First-principles data

| Formula | Space group | System | Theory | Remark | Result |
|---|---|---|---|---|---|
| otherwise H-covered Si(110) | - | band of the Si-C stretch of CH3 bonded to Si (one mode per cell) at the reacting site after the step SiH3CH3(g) → SiH3* + CH3* (at two bonded surface atoms (bare Si and bare Si)), 1.3 nm² cell | r²SCAN+rVV10 | the product may have lower forms | harmonic wavenumber 684 cm-1; harmonic wavenumber with D in place of H 634 cm-1 |
| molybdenite (molybdenum disulphide) | P6_3/mmc | nearest-neighbor N_S–N_S pair, 2H polytype, at the measured lattice, charge 0, D3h symmetry, local vibrational mode: the 2nd highest of 4, 2-fold degenerate | HSE06 hybrid DFT | the structure may be metastable in r2SCAN | harmonic wavenumber 689 cm-1 |
| (101) face of α-cristobalite SiO2 bearing 2.4 –OSi(CH3)3 and 2.4 –OH groups per square nanometer | - | band of the bend of OH bonded to Si (mixed with the rock of CH3 bonded to Si; 2 modes per cell), supercell cross-section 1.6 nm² | DFT (PBEsol) | such values missed their lab check in r2SCAN+rVV10; one of several forms of this termination; less sure, as it couples to atoms that were held | harmonic wavenumber (intensity-weighted mean) 812 cm-1 |
| HfO2 | Pca21 | Mg on Hf's site next to Si on Hf's site, charge -2, C1 symmetry, local vibrational mode: the highest of 2, mainly a stretch of O-Si | HSE06 at r²SCAN's lattice | its lab check passed, but had no case like this; the structure may be metastable in r2SCAN | harmonic wavenumber 854 cm-1 |
| wurtzite gallium nitride | - | nearest-neighbor Li_Ga–Mn_Ga pair, charge -2, Cs symmetry, local vibrational mode: the 2nd highest of 8, in a phonon gap | r2SCAN meta-GGA | its lab check passed, but had no case like this | harmonic wavenumber 523 cm-1 |
| hydroxyl-covered (0001) face of alpha-Al2O3 with 15.3 bridged OH groups/nm² | - | band of the Al-O stretch of OH bonded to two Al and Ru (2 modes per cell) at the reacting site after the step Ru(dmbd)(CO)3 → Ru(dmbd)(CO)2* + CO (dmbd = 2,3-dimethylbutadiene), supercell cross-section 1.4 nm² | r²SCAN+rVV10 | such values missed their lab check in r2SCAN+rVV10; the product may have lower forms | harmonic wavenumber (intensity-weighted mean) 596 cm-1 |
| hydroxylated bixbyite Y2O3(111), with 3.1 bridging OH per nm² | - | band of the O-H stretch of OH bonded to three Y (2 modes per cell) at the reacting site before the step O-H* + MoO2Cl2 → O-MoO2Cl* + HCl, 1.9 nm² cell | rev-vdW-DF2 | such values missed their lab check in r2SCAN+rVV10 | harmonic wavenumber (intensity-weighted mean) 3687 cm-1 |
| bare Ru(0001) | - | band of the rock of CH3 bonded to N (mixed with the antisymmetric N-C stretch of CH3 bonded to N; the 3rd highest in wavenumber of 4 such; one mode per cell) at the reacting site after the step Ta(NMe2)5 → Ta(NMe2)4* + NMe2*, 1.0 nm² cell | DFT (PBEsol) | such values missed their lab check in r2SCAN+rVV10; another conformer than in r2SCAN+rVV10; the product may have lower forms | harmonic wavenumber 1009 cm-1 |
| β-Si3N4(0001) with 6.0 NH2/nm² and 6.0 NH/nm² | - | loss peak (mostly the N-H stretch of weakly hydrogen-bonded NH bonded to two Si) in the infrared difference spectrum (after less before, reacting groups only, field normal to the surface, 20 cm-1 line width) of the step N-H* + HfI4 → N-HfI3* + HI, supercell cross-section 1.5 nm² | r²SCAN+rVV10 | such values missed their lab check in r2SCAN+rVV10; the product may have lower forms | harmonic wavenumber 3393 cm-1 |
| a-InGaZnO4 terminated by OH at an areal density of 6.9 nm⁻² | - | loss peak (mostly the antisymmetric deformation of CH3 bonded to C) in the infrared difference spectrum (after less before, reacting groups only, field normal to the surface, 20 cm-1 line width) of the step O-H* + O-ZnEt* → (O)2Zn* + C2H6 (earlier: ZnEt2 binds at O-H and loses Et as C2H6), supercell cross-section 1.2 nm² | r²SCAN+rVV10 | such values missed their lab check in r2SCAN+rVV10; one small patch, and a learned potential made the glass; the product may have lower forms | harmonic wavenumber 1485 cm-1 |
| hydroxylated monoclinic ZrO2(-111) (bridging OH density 4.5 nm⁻²) | - | band of the Hf-Cl stretch of Cl bonded to Hf (mixed with the antisymmetric Zr-O stretch of O bonded to Hf and two Zr; one mode per cell) at the reacting site after the step O-H* + HfCl4 → O-HfCl3* + HCl, supercell cross-section 1.3 nm² | r²SCAN+rVV10 | such values missed their lab check in r2SCAN+rVV10; the product may have lower forms; less sure, as it couples to atoms that were held | harmonic wavenumber 345 cm-1; harmonic wavenumber with D in place of H 342 cm-1 |
| otherwise H-covered Ge(001)-2×1 | - | band of the antisymmetric Ge-H stretch of GeH3 bonded to Ge (4 modes per cell) at the reacting site after the step Ge2H6(g) → GeH3* + GeH3* (at the two atoms of one dimer (bare Ge and bare Ge)), 2.6 nm² cell | rev-vdW-DF2 | the product may have lower forms | harmonic wavenumber (intensity-weighted mean) 2064 cm-1 |